Simulation summary

DFT (r2SCAN) predicts that Ta2Sc5B12 [No. 166] has a cell volume per atom of 10.4 Å^3/atom. r2SCAN+D4 gives AlSiSe [No. 166] a cell volume per atom of 23.5 Å^3/atom.